crystal  space group  functional  volume [Å³ per atom]
Sr2V2OF10  Cmce  r2SCAN+U  13.7
monoclinic KNiPuSe3  P2_1/m, no. 11  r2SCAN+rVV10  27.3
trigonal SrLaIr2Ga2  P-3m1, no. 164  r²SCAN  23.0
CaCu6Al6  Immm  r²SCAN  14.3
Sr3Ni3Cu  Cmcm  r²SCAN  21.9
monoclinic Bi3Se2S2Cl  C2/m, no. 12  r2SCAN+rVV10  25.9
tetragonal ZrIn2Sb  P4mm, no. 99  r²SCAN  23.8
tetragonal Ru4Ir5  I4/mmm, no. 139  r²SCAN  13.9